baddeleyite-structured ZrO<sub>2</sub>(111)/Ir(111) interface / r²SCAN+rVV10 (remark: this method failed a lab check: a work of adhesion's change between two substrates) / work of separation: 1.29 J m-2 / work of adhesion (limited to the metal's work of cohesion): 1.29 J m-2 / Young–Dupré contact angle: 124 °
sulvanite-type Cu<sub>3</sub>VSe<sub>4</sub>(110) covered by monoclinic Pb<sub>2</sub>O<sub>3</sub>(100) / r²SCAN+rVV10 / work of separation: 0.83 J m-2 / minimum distance across the interface d<sub>min</sub>: 1.90 angstrom / dipole potential step across the interface: -0.39 eV
fluorite-type NiSi<sub>2</sub>(110) covered by C15 NdMg<sub>2</sub>(111) / r²SCAN+rVV10 / work of separation: 2.79 J m-2 / minimum distance across the interface d<sub>min</sub>: 2.59 angstrom / Φ(NdMg<sub>2</sub>) − Φ(NiSi<sub>2</sub>): -1.44 eV
tetragonal AlInAs<sub>2</sub>(112) [zincblende (110)] covered by tetragonal ScVO<sub>4</sub>(101) / r²SCAN+rVV10 / work of separation: 0.61 J m-2 / minimum distance across the interface d<sub>min</sub>: 1.84 angstrom / dipole potential step across the interface: -1.42 eV
cubic CaS(100) covered by hexagonal TaB<sub>2</sub>(10-12) / r²SCAN+rVV10 (remark: this method failed a lab check: work of separation) / work of separation: 1.30 J m-2
MoSi2-type TaNi<sub>2</sub>(001) covered by orthorhombic Pd<sub>3</sub>S(110) / r²SCAN+rVV10 / work of separation: 4.01 J m-2 / minimum distance across the interface d<sub>min</sub>: 2.25 angstrom / Φ(Pd<sub>3</sub>S) − Φ(TaNi<sub>2</sub>): -0.01 eV
trigonal Te(10-10) covered by α-V<sub>2</sub>C(110) / r²SCAN+rVV10 (remark: this method failed a lab check: work of separation) / work of separation: 3.78 J m-2
orthorhombic RuGa<sub>2</sub>(010) covered by hexagonal Ti(10-10) / r²SCAN+rVV10 (remark: this method failed a lab check: work of separation) / work of separation: 4.35 J m-2
P4/mmm FeNi(101) on P63/mmc Cd(0001) / r²SCAN+rVV10 / work of separation: 2.22 J m-2 / minimum distance across the interface d<sub>min</sub>: 2.55 angstrom / Φ(FeNi) − Φ(Cd): 1.05 eV
LiYF<sub>4</sub>(112)/CuZn(110) interface / r²SCAN+rVV10 (remark: this method failed a lab check: a work of adhesion's change between two substrates) / work of separation: 0.39 J m-2 / work of adhesion (limited to the metal's work of cohesion): 0.39 J m-2 / Young–Dupré contact angle: 139 °
P21/m ZrTe3(001) on P-1 Ca2V2O7(001) / r²SCAN+rVV10 (remark: this method failed a lab check: work of separation) / work of separation: 0.34 J m-2
perovskite KMgH<sub>3</sub>(110) covered by tetragonal CdSnP<sub>2</sub>(110) / r²SCAN+rVV10 / work of separation: 1.02 J m-2 / minimum distance across the interface d<sub>min</sub>: 1.74 angstrom / dipole potential step across the interface: 1.60 eV